Simulation summary

| Crystal | System | Method | Remark | Energy barrier relative to the adsorbed reactants [eV] | E(TS) − E(separated reactants) [eV] | Backward activation energy from the adsorbed product complex [eV] |
|---|---|---|---|---|---|---|
| α-cristobalite SiO2(101) with 4.9 single silanols per nm² | reaction O-SiH(NMe2)2* + H2O → O-Si(NMe2)2(OH)* + H2 (co-reactant's ligand exchange; following O-H* + SiH(NMe2)3 → O-SiH(NMe2)2* + HNMe2; the grafted Si is bonded to one O of the surface), 1.63 nm² cell | RPBE//r2SCAN+rVV10 | r2SCAN+rVV10 missed its lab check on barriers; a higher saddle may lie on the way | 1.85 | 1.49 | 1.60 |